First-principles data

1. H-covered Si$_{0.5}$Ge$_{0.5}$(100) surface (2×1, 1 H on each dimer atom), etch step (*Ge)2(*GeH)Si(OH) + H2O(g) → (*Ge)2Si(OH)2 + *GeH2 (H2O breaking the Si-Ge dimer bond), Si site, starting coordination 1 O (1.66 Å) + 3 Ge (2.39, 2.39, 2.46 Å), rupture of the 2.46 Å bond, lateral cell area 1.22 nm²: rev-vdW-DF2//r2SCAN+rVV10 (remark: not checked against measurements; one random arrangement of the alloy) initial-state adsorption energy E$_{ad}$ (negative for binding) -0.43 eV, energy of reaction (infinitely separated reactants to product) -0.84 eV, reaction energy at the most favourable site found (product relative to separated reactants) -0.90 eV
2. reaction Ni(Me-amd)* → Ni* + Me-amd* on Ni(111), Me-amd: N,N'-dimethylacetamidinate: optB88-vdW//rev-vdW-DF2 (remark: this method puts whole depositions too far uphill) energy change of the surface reaction, each species adsorbed on its own 0.21 eV
3. In$_{2}$S$_{3}$ monolayer in the α-In$_{2}$Se$_{3}$ structural family, ε$_{biaxial}$ = -1%, optimised from a polar initial guess, 4-coordinated metal side down and 6-coordinated side up: r2SCAN+rVV10 (remark: not checked against measurements; another form is lower than the polar one) length of the shortest In–S bond at the 4-coordinated In site 2.38 Å, largest In-S separation within the 4-atom coordination shell of In 2.50 Å, length of the shortest In–S bond at the 6-coordinated In site 2.53 Å, largest In-S separation within the 6-atom coordination shell of In 2.75 Å
4. Si, $\mathrm{Y_{Si}}$, lowest-energy structure taken separately for each charge: DD-r2SCAN (0/-) charge transition level above the VBM 0.53 eV, dε(0/-1)/dP, referenced to the VBM -14 meV/GPa, ∂(E$_{CBM}$ − ε(0/-1))/∂P -3 meV/GPa
5. the reaction CCHCHC(C)CCHO* → CCHCHC(C)C* + HCO* on Ru(0001): harmonic transition-state theory on r2SCAN+rVV10//rev-vdW-DF2 (remark: the same calculation in rev-vdW-DF2 missed its lab check on barriers) decadic logarithm of the forward rate coefficient in s⁻¹ at 200 °C 4.9, decadic logarithm of the forward rate coefficient in s⁻¹ at 300 °C 6.3, decadic logarithm of the forward rate coefficient in s⁻¹ at 400 °C 7.2, log10 of the reverse rate coefficient in s⁻¹ per surface site at 300 °C, for unit coverages of the reacting species 6.5
6. single rhenium adatom on suspended monolayer MoTe$_{2}$ (1H polytype) without defects, adsorption geometry, 63-atom sheet under periodic boundary conditions: r2SCAN+rVV10 energy of the highest occupied state referenced to the atom-side vacuum level -4.66 eV, energy of the lowest unoccupied state referenced to the atom-side vacuum level -3.98 eV
7. MoBr$_{4}$–MoSi$_{2}$(110) adsorption system (tetragonal substrate, molybdenum/silicon surface termination): rev-vdW-DF2 (remark: this method missed its lab check) adsorption energy E$_{ads}$ (negative = bound) -5.46 eV, energy of formation from Mo(s), HBr(g) and H$_{2}$(g) -6.28 eV
8. MgCp2 adsorbed on bare anatase TiO2(101), intact molecule, surface coverage 0.86 nm^-2: ωB97M-V//r2SCAN+rVV10 (remark: not checked against measurements; partly dissociated, with a bond stretched by over 18%) adsorption energy (negative if bound) -1.29 eV
9. CH$_{3}$N(CH$_{2}$)CH$_{2}$ on Mo(110): RPBE//rev-vdW-DF2 (remark: the same calculation in rev-vdW-DF2 missed its lab check) formation energy referenced to gas-phase CH$_{4}$, NH$_{3}$ and H$_{2}$ 3.37 eV
10. atomic H adsorbed on Ir(111), with a quarter layer of O in fcc hollows (2×2), coverage 0.98 per nm²: rev-vdW-DF2 shortest adsorbate–surface H–Ir distance 1.60 Å
11. tricarbonyl(2,3-dimethylbutadiene)ruthenium adsorbed on hydroxylated α-Al2O3(0001), with 15.3 bridging OH per nm², intact molecule, surface coverage 0.73 nm^-2: rev-vdW-DF2//r2SCAN+rVV10 (remark: not checked against measurements) adsorption energy (negative if bound) -0.64 eV
12. bare Cu(100), ordered monolayer of the carboxylic acid C7H6O2 (R-COOH → RCOO* + ½ H2, R = phenyl), 3.94 molecules per nm², 2 per cell: r2SCAN+rVV10 on rev-vdW-DF2 geometries (remark: this kind of calculation missed its lab check; such changes were mostly too negative) ΔWF upon coating -1.15 eV
13. vaporization of solid W$_{2}$(O$_{2}$CCF$_{3}$)$_{4}$ to W$_{2}$(O$_{2}$CCF$_{3}$)$_{4}$(g), molecules joined by long bonds, space group P-1, 1 formula unit per primitive cell, hypothetical packing copied from the Mo analogue: PBE0-D4//rev-vdW-DF2 (remark: the same calculation in rev-vdW-DF2 missed its lab check on differences between like compounds) sublimation energy at 0 K without ZPE 131.6 kJ/mol, Δ$_{sub}$H at 298 K 124.9 kJ/mol, D4 vdW part of the vibrationless sublimation energy 129.1 kJ/mol
14. gas-phase reaction ZnCl(OSiH3) → ZnCl + OSiH3: PBE0-D3(BJ) interatomic distance from zinc to the oxygen atom of the leaving ligand in the reactant 1.743 Å, cumulative Wiberg-Mayer bond order of the leaving ligand to the remaining fragment 0.42, inverse compliance constant of the breaking bond 381 N/m, q$_{Bader}$(leaving ligand) in the reactant -0.65 e, ΔE$_{elec}$ for dissociation into unrelaxed fragments 422 kJ/mol
15. a 6-atom Ru cluster on monolayer MoSe2, lowest form found, unreacted with the surface: PBEsol (remark: the same calculation in r2SCAN+rVV10 missed its lab check; rests on an intact structure that is metastable against reacting with the surface; its magnetic state differs between methods) fragmentation energy, N → 4 + 2 atoms, both fragments adsorbed 3.64 eV
16. gas-phase dissociative electron attachment e⁻ + BCl(OEt) → B(OEt) + Cl⁻: ωB97M-V//ωB97X-D3(BJ) (remark: not checked against measurements) reaction threshold energy from thermochemistry at 0 K -0.54 eV
17. Ti2Ni-type Hf$_{2}$Co, structure optimized with r2SCAN: r2SCAN G/A (ballistic) across (001) 0.269 ×10¹⁵ S/m², G/A (ballistic) across (110) 0.293 ×10¹⁵ S/m², G/A (ballistic) across (111) 0.309 ×10¹⁵ S/m²
18. (Gd, Ta) co-doped monoclinic Hf$_{0.5}$Zr$_{0.5}$O$_{2}$ (P21/c) with 3.12% Gd and 3.12% Ta on the cation sites, 0 GPa, Hf$_{15}$Zr$_{15}$GdTaO$_{64}$ quasirandom supercell, single configuration: HSE06 direction-averaged clamped-strain static permittivity 18.4, lowest principal static κ at fixed strain 15.4, intermediate principal static κ at fixed strain 19.0, largest principal static ε$_{r}$ at constant strain 20.8
19. P6₃mc phase of ZnO with 1.39% of its zinc atoms replaced by silicon (5.9×10²⁰ cm⁻³), non-SOC calculation, ordered array of neutral impurities, host at its undoped r2SCAN lattice constants: TASK on r2SCAN geometries (remark: not checked against measurements) free-electron density normalized to the dopant density (n/N$_{dop}$) 2
20. Al [Fm$\bar{3}$m], As substituting for Al at the (111) coherent twin boundary: r2SCAN (VASP) relaxation volume far from the fault 2.9 Å^3
21. Mo3Si thermal ALD with alternating Mo(CO)6 and SiH4 pulses, Mo(CO)6 first, on Si-terminated Mo3Si(110), doses: 10 Pa for 2 s then 100 Pa for 10 s, with 5 s purges: a mean-field microkinetic model on rev-vdW-DF2 (worse than guessing on published processes) (remark: this model missed its lab check; growth from the precursor alone may be false; the model has no sink for the precursor's carbon, so any that stays limits growth; no growth of Mo3Si; that may be false, as this functional puts deposition too far uphill) net Mo deposition per ALD cycle at 100 °C 0.00 atoms/nm², net Si deposition per ALD cycle at 100 °C 0.00 atoms/nm², net Mo deposition per ALD cycle at 200 °C 0.00 atoms/nm², net Si deposition per ALD cycle at 200 °C 0.00 atoms/nm², net Mo deposition per ALD cycle at 300 °C 0.0050 atoms/nm², net Si deposition per ALD cycle at 300 °C 0.010 atoms/nm²
22. Ge(001) surface with a 2×1 surface unit cell and H termination, reaction GaCl3(g) + H* → GaCl2* + HCl(g) (exchange with a surface group; the two bonds swap partners) at a surface Ge atom, surface supercell of 2.56 nm²: RPBE//r2SCAN+rVV10 (remark: not checked against measurements) pre-reaction adsorption energy, negative when bound 0.12 eV, ΔE$_{rxn}$ from the separated reactants to the separated products 0.24 eV, energy of reaction from isolated reactants to adsorbed products, before any product desorbs 0.38 eV, desorption energy of the gaseous product -0.14 eV
23. the gas-phase reaction Al(C2H5)2(CH3) → AlH(C2H5)(CH3) + C2H4: PBE0-D3(BJ) (remark: the same calculation in ωB97M-V missed its lab check on main-group barriers; the saddle lies below the separated products) transition-state enthalpy relative to reactants at 298 K, one step 120.2 kJ/mol, activation entropy of an individual reaction step at 298 K and 1 bar -22 J/(mol K)
24. β-Si$_{3}$N$_{4}$, $\mathrm{Va_{N}}$, at the N site with 3 Si neighbors (average distance 1.74 Å), spin moment 1 μB in the -2 charge state and 0 μB in the -3 charge state: HSE06 (remark: such values missed their lab check) Franck–Condon relaxation energy in charge state -2 after a vertical transition from charge state -3 1.04 eV, Huang–Rhys factor on the q = -2 potential energy surface, starting from the q = -3 structure 19, effective phonon frequency ħΩ for charge state -2 in the -2/-3 configuration coordinate diagram 48 meV, Franck–Condon relaxation energy in charge state -3 after a vertical transition from charge state -2 0.91 eV, Huang–Rhys factor on the q = -3 potential energy surface, starting from the q = -2 structure 16, effective phonon frequency ħΩ for charge state -3 in the -2/-3 configuration coordinate diagram 50 meV
25. Ti self-diffusion in bulk hcp Ti: PBEsol (remark: the same calculation in r2SCAN missed its lab check) migration barrier of the Ti self-interstitial 0.28 eV
26. amorphous InGaZnO$_{4}$, O atom (of a hydroxyl; neighbours Zn at 1.93 Å (which has 4 O), In at 2.25 Å (5 O), In at 2.33 Å (4 O); H at 0.973 Å; 0.97 Å from the defect) at interstitial H (charge -1; as a hydroxyl; nearest metals Zn at 2.4 Å, Ga at 2.6 Å, In at 2.6 Å, In at 2.9 Å and Zn at 3.2 Å): LAK on r2SCAN geometries (remark: such values missed their lab check; a learned potential made the glass; it may ionize in a larger cell; metals trap two of the electrons, and in HSE06 such forms are almost never as stable as charge +1; includes a lasting rearrangement of the glass) ¹⁷O C_Q -6.22 MHz, EFG asymmetry parameter η 0.48
27. Al3Ir [P63/mmc]: r2SCAN (remark: not checked against measurements; the lattice has imaginary phonons at 295 K in one or more functionals) G/A (ballistic) across (0001) 0.338 ×10¹⁵ S/m², G/A (ballistic) across (10$\bar{1}$0) 0.235 ×10¹⁵ S/m², G/A (ballistic) across (11$\bar{2}$0) 0.237 ×10¹⁵ S/m², G/A (ballistic) across (10$\bar{1}$1) 0.257 ×10¹⁵ S/m², ⟨G/A⟩ in the ballistic limit, averaged over all plane normals 0.271 ×10¹⁵ S/m²
28. polar orthorhombic (Pca21) HfO2 with Gd on 6.25% of the cation sites and compensating vacancies on 1.56% of the O sites, (111) film at +2% biaxial strain, one quasi-random Hf30Gd2O63 cell: HSE06 on r2SCAN+rVV10 geometries (remark: not checked against measurements; 4f levels left out) computed VBM–CBM gap (counting any defect levels) 5.00 eV
29. attack of HF(aq) that breaks the Si–N bond of Si(NH$_{2}$)$_{2}$F-NHSiH$_{3}$ (a cluster representing silicon nitride), 1 M etchant, 2 more waters treated explicitly, associative channel: ωB97M-V/SMD//B3LYP-D4 (remark: this method missed its lab check; probably overstates the barrier, as another protonated group would leave first; ωB97M-V's Si-N barriers are far below those from measured etch rates) overall free-energy barrier ΔG‡ (25 °C, largest climb from the reactants or any earlier minimum) 60.1 kJ/mol, log10 of the reaction rate per bond in 1/s from the Eyring equation at 25 °C with 1 M etchant 2.3
30. Ti(CH$_{3}$)Cl$_{3}$* dissociation to TiCl$_{3}$* and CH$_{3}$* on the silicon-terminated (021) surface of C49-phase TiSi$_{2}$ (a < c < b setting): harmonic transition-state theory on RPBE//rev-vdW-DF2 (remark: the surface itself rearranges; DFT didn't follow the whole path) log10 of the reverse rate coefficient in s⁻¹ per surface site at 300 °C, for unit coverages of the reacting species -2.5
31. a-HfO$_{2}$/a-In$_{2}$O$_{3}$ interface with a nearby oxygen vacancy, d$_{int}$ = 0.6 Å (in a-In$_{2}$O$_{3}$, from interface #1): TASK (remark: one site in one model; a metastable level in HSE06; the glass itself may hold the carrier; the same calculation in HSE06 missed its lab check) Fermi level above the amorphous In$_{2}$O$_{3}$ VBM at which charge states +1 and 0 have equal formation energy 1.25 eV
32. polar orthorhombic (Pca21) HfO$_{2}$ with Sm on 18.8% of the cation sites and compensating vacancies on 4.69% of the O sites, fully relaxed, one Hf$_{26}$Sm$_{6}$O$_{61}$ special quasirandom structure (SQS), single-domain, x_1 along the long axis and x_3 along P, with P referenced to fluorite: HSE06 (remark: not checked against measurements; the polar phase is strongly distorted) stiffness tensor element c$_{11}$ 330 GPa, stiffness tensor element c$_{22}$ 382 GPa, stiffness tensor element c$_{33}$ 379 GPa, stiffness tensor element c$_{23}$ 129 GPa, stiffness tensor element c$_{13}$ 108 GPa, stiffness tensor element c$_{12}$ 120 GPa